Simulation summary

V2SrO6 (C2/m, #12) / r²SCAN+rVV10 / pressure derivative of the average refractive index (dn/dP): 37.59 10⁻³ per GPa / maximum acousto-optic figure of merit M_2 for longitudinal waves: 69.95 10⁻¹⁵ s³/kg / maximum n⁷p²/(ρv) for Brillouin scattering: 782.4 10⁻⁹ m² s/kg
Mo2Na2O7 (Cmce, #64) / r²SCAN+rVV10 / pressure derivative of the average refractive index (dn/dP): 11.85 10⁻³ per GPa / largest stress-optical coefficient: 7.7 per TPa / maximum acousto-optic figure of merit M_2 for longitudinal waves: 8.56 10⁻¹⁵ s³/kg / maximum n⁷p²/(ρv) for Brillouin scattering: 335 10⁻⁹ m² s/kg